Calculated properties

Within PBEsol, mercury at the aluminum position (site 2 of 2) in D022 ZrAl$_{3}$ (1 in 27) is found to have an average DOS within approximately ±0.4 eV of the Fermi level of 0.396 states/eV per atom.
Mg3ZnO4 [Pmm2] (under +0.75% of biaxial strain in the (010) plane ({0001} on the underlying hexagonal axes)) was studied in r2SCAN, where its computed largest energy gap near the Fermi level equals 2.369 eV and its computed E$_{gap}$ (HOMO-LUMO) equals 2.369 eV.
PbGeCSi [P3m1, No. 156] was studied in PBEsol, where its ΔH$_{f}$ equals 0.62 eV/atom.
Within HSE06, the (0001) facet of beta-Si$_{3}$N$_{4}$ (5.9 Å film) is found to have a computed bandgap energy of 3.51 eV. In the lab, bulk Si3N4 (amorphous) shows a band gap of 5.0 eV (stoichiometric).
Within HSE03, Ge$_{3}$Si [P$\bar{4}$m2, No. 115] is found to have a computed lowest direct band-gap energy E$_{dir}$ of 0.953 eV.
A neutral ruthenium vacancy in RuPtGeSi [P2$_{1}$, No. 4] (32-atom cell) was studied in PBE, where its average outward relaxation of the first-neighbor shell around the defect equals -0.052 angstrom and its largest host-atom relaxation distance equals 0.291 angstrom.
Chlorine at the carbon position (next to 3 Nb and 2 Ta) in tantalum niobium carbide TaNbC$_{2}$ [P$\bar{6}$m2, No. 187] (1 in 16) was studied in LDA, where its average DOS within approximately ±0.4 eV of the Fermi level equals 0.378 states/eV per atom.
The (001) facet of zirconium hafnium oxide ZrHfO$_{4}$ [P2/c, No. 13] (5.3 Å film) was studied in RPBE, where its valence band maximum below the vacuum level equals 5.40 eV.
A two-dimensional crystal of BiSbSTe$_{2}$ was studied in HSE06@PBE, where its computed bandgap energy equals 1.25 eV.
Within PBE, a (010)-cut slab of TaMo intermetallic (about 9 Å thick ({110} on the underlying cubic axes), with W for the outermost Ta) is found to have an average nearest-neighbor distance of 2.720 angstrom, a vertical distance between the top and bottom atoms of 6.778 angstrom and a substituent–host nearest-neighbor distance in the film of 2.738 angstrom.
Within TPSS, the indium aluminum oxide In$_{3}$AlO$_{6}$ [R3, No. 146] is found to have a computed bandgap energy of 2.11 eV.
Within SevenNet-l3i5 (machine-learned potential), Ti3Nb3Al2C4 [P-3m1] is found to have a shear modulus (VRH average) of 87.43 GPa, a Hill Young's modulus E$_{H}$ of 225.2 GPa, an elastic stiffness c11 of 309.2 GPa, an elastic stiffness c12 of 118.1 GPa, an elastic stiffness c13 of 113.4 GPa and an elastic stiffness c33 of 285.1 GPa.